First-principles data

Compound & Theory & Relative energy (starting structure = 0) [eV] \\
\hline
Si: the Si(001) surface with 1 O, 1 Si and 1 H added, structure 4787f5 & PBEsol & -0.11 \\